DFT results

bare (001) surface of C54-TiSi$_{2}$, surface Ti atom (bonded to 8 Si, and to F of the adsorbate; 0.1 Å above the adsorbate-free surface's top heavy atom; one of 3 alike) beside reacted SF6 (split into F3S (on Si) and 3 × F (on Ti)), coverage = 0.64/nm2 | PBEsol ΔSCF on r2SCAN+rVV10 geometries (remark: its lab check passed, but had no case like this; the thin slab distorts; the surface is metastable, as it has a lower form; other products may be lower) | ΔBE(Ti 2p3/2) vs. the substrate peak: 1.03 eV